Calculated properties

Formula & Case & Theory & Partial charge of the reacting O atom at the transition state from Bader analysis [e] & Partial charge of the reacting Mo atom at the transition state from Bader analysis [e] & Partial charge of the reacting C atom at the transition state from Bader analysis [e] \\
\hline
clean (110) surface of tungsten & reaction [CH3O3S]* + Mo(CO)6 → [CH3O3S]Mo(CO)5* + CO at a full inhibitor layer of methanesulfonic acid (bound by MeSO3H → CH3SO3* + ½ H2; 6.1 per nm²), 1.48 nm² cell & r2SCAN+rVV10 & -1.39 & 1.42 & 1.19 \\